orthorhombic HfNbCN (Pmma, orthorhombic) was studied in HSE06, where its mean density of states in a window of roughly ±0.2 eV centred on E_F equals 0.210 states/eV per atom.
tetragonal Cd2MgS2Te (I-4m2, tetragonal) was studied in PBEsol, where its wavenumber of the lowest-lying optical phonon at the Brillouin zone centre (negative if imaginary) equals 41.90 cm-1.
Within rSCAN, tetragonal Ca2AsCl (P4/mmm, tetragonal) is found to have an electron effective mass of 0.19 mₑ.
tetragonal MoRu2Ni2 (I4mm, tetragonal) (shear strain of +4.5% between the [001] and [110] directions) was studied in PET-OMat-S (machine-learned potential) (remark: without LO-TO splitting), where its ω_max(Γ) equals 250 cm-1.
cubic Mn3PdC (Pm-3m, cubic) was studied in HISS (remark: not the ground state), where its calculated energy gap equals 0.0 eV.
Within HISS, trigonal InGa3NSb3 (P3m1, trigonal) is found to have a mean atomic volume of 25 A^3/atom.
orthorhombic Au2CdHfSe2Te2 (Fmm2, orthorhombic) was studied in PBEsol, where its hole effective mass m_h* harmonically averaged over directions equals 0.410 mₑ.
Within PBEsol, B1 barium selenide is found to have a directionally averaged lattice thermal conductivity κ_L at 300 K of 8.265 W/m·K and an isotopically pure lattice thermal conductivity κ_pure at 300 K, averaged over x, y and z of 8.492 W/m·K.